Computed values

## LaCu2GeSi (I4mm)
HISS results
remark: without LO-TO splitting
highest zone-center phonon frequency: 327 cm⁻¹

## Y2Cl2I3Br (P1)
r2SCAN+D3(BJ) results
remark: without LO-TO splitting
highest zone-center phonon frequency: 258 cm⁻¹

## Cu4GaAl3 (P4/mmm)
GGA-PBEsol results
remark: without LO-TO splitting
highest zone-center phonon frequency: 393 cm⁻¹

## TaB (Cmcm), +1.6% biaxial strain in the (001) plane, other dimensions held
GGA-PBEsol results
remark: without LO-TO splitting
highest zone-center phonon frequency: 612 cm⁻¹

## MoPt2-type VNi2, (001) biaxial strain, ε_∥ = -2.4%, ε_⊥ = 0
PET-OMAD-S (machine-learned potential) results
remark: without LO-TO splitting
highest zone-center phonon frequency: 306 cm⁻¹

## CdCrF6 (R-3)
r²SCAN results
remark: without LO-TO splitting
highest zone-center phonon frequency: 631 cm⁻¹

## CsRb3S2 (P-4m2)
GGA-PBEsol results
remark: without LO-TO splitting
highest zone-center phonon frequency: 178 cm⁻¹

## AgYTe2 (R3m)
vdW-DF2 results
remark: without LO-TO splitting
highest zone-center phonon frequency: 194 cm⁻¹

## Cs2SrSn2Se2S2 (C2/m)
GGA-PBEsol results
remark: without LO-TO splitting
highest zone-center phonon frequency: 280 cm⁻¹

## AuAg3 (I4/mmm)
vdW-DF3-opt2 results
remark: without LO-TO splitting
highest zone-center phonon frequency: 167 cm⁻¹

## As5P3 (P3m1), +1% uniaxial strain along [11-20]
r2SCAN+D3(BJ) results
remark: without LO-TO splitting
highest zone-center phonon frequency: 402 cm⁻¹

## ScCo2Pb (Fm-3m)
DFT-LDA results
remark: without LO-TO splitting
highest zone-center phonon frequency: 250 cm⁻¹